First-principles data

formula; symmetry; system; method; ionization energy [eV]
Al1 Ge1 P1 Sr2; P21/m; (100)-oriented surface, SrP-terminated, with Sr beneath, from the bulk band edges; HSE06; 3.2
Bi4As2Se3; P-3m1; (0001) surface, ending in Se over Bi, from the bulk band edges; HSE06; 5.7
Cu3 O8 V2; P21/c; (010)-oriented surface, terminated by O (out of CuO), with Cu (out of CuO), O, V, CuO4, V, O and CuO beneath, from the bulk band edges; HSE06; 7.3
Li1 N3; C2/m; (11-1)-oriented surface, N-terminated, with LiN beneath, from the bulk band edges; r²SCAN; 6.0
Bi1 O11 Sr2 V3; P-1; (100)-oriented surface, terminated by a half-occupied layer of O, with O, a half-occupied layer of O and V beneath, from the bulk band edges; HSE06; 7.9
O3 Pb1 Zr1; Cm; (010)-oriented surface, O-terminated, with O and 2 Zr beneath, from the bulk band edges; HSE06; 6.0
Ca2 Ga1 Sc1 Te5; Cmc21; (010)-oriented surface, ScTe-terminated, with Te beneath, from the bulk band edges; r²SCAN+rVV10; 5.3
O6 Pd1 Sr1 W1; P312; (11-20)-oriented surface, O-terminated, with O beneath, from the bulk band edges; r²SCAN; 7.0
Ga7BN8; Cm; (001) surface, ending in GaBN2 over Ga2N2, from the bulk band edges; r²SCAN; 6.2
Tl2MnF5·H2O; Cmcm; (010)-oriented surface, O-terminated, with 2 H, 2 F, 2 Tl and Mn2F6 beneath, from the bulk band edges; r²SCAN+U+rVV10; 7.0
Al1 Cu2 Ga1 Te4; I-42m; (103)-oriented surface, terminated by a half-occupied layer of Cu, with Te and Ga beneath, from the bulk band edges; HSE06; 5.1
Cu1 F11 Na1 Zr2; P-1; (010)-oriented surface, F-terminated, with F and Zr beneath, from the bulk band edges; r²SCAN; 7.7
Cl1 Cs1 F3 Sb1; I-42m; (112)-oriented surface, Cs-terminated, with 2 Cl beneath, from the bulk band edges; HSE06; 6.0
tetragonal CsAuI3 perovskite; I4/mmm; (001) surface, ending in half a plane of Cs over I, from the bulk band edges; r²SCAN+rVV10; 4.8
chalcopyrite CuGaSe2; -; (101)-oriented surface, Cu-terminated, with Se and Cu beneath, from the bulk band edges; r²SCAN; 5.0
As4 Si1 Sn1 Zn2; I-42m; (001)-oriented surface, terminated by a half-occupied layer of Zn, with 2 As beneath, from the bulk band edges; HSE06; 4.7
Ag1 Ba1 La1 S1 Te2; Cmcm; (130)-oriented surface, Ag-terminated, with S beneath, from the bulk band edges; r²SCAN+rVV10; 4.6
chalcopyrite CuGaTe2; -; (110)-oriented surface, CuGaTe2-terminated, with CuGaTe2 beneath, from the bulk band edges; r²SCAN+rVV10; 4.8
Cl1 O1 Sb1; P21/c; (001)-oriented surface, SbO-terminated, with Cl beneath, from the bulk band edges; HSE06; 6.7
Ba5 Cd2 O2 Sb4; C2/m; (010)-oriented surface, Ba5 Cd2 O2 Sb4-terminated, with Ba5 Cd2 O2 Sb4 beneath, from the bulk band edges; r²SCAN+rVV10; 3.1
Ba1 O8 V2 Zr1; P-3m1; (0001)-oriented surface, terminated by a half-occupied layer of Ba, with O beneath, from the bulk band edges; HSE06; 6.6
Ca1 Cr1 La1 O6 W1; Pc; (010)-oriented surface, terminated by 2 O, with Ca beneath, from the bulk band edges; r²SCAN+U; 4.2
Ba2 Ge1 Se2 Te2; P21/m; (10-1)-oriented surface, Ba-terminated, with Te beneath, from the bulk band edges; HSE06; 4.4
B2 Cr1 Ga1 O6; R-3; (01-12)-oriented surface, terminated by a half-occupied layer of B2O2, with 2 O beneath, from the bulk band edges; r²SCAN+U; 8.2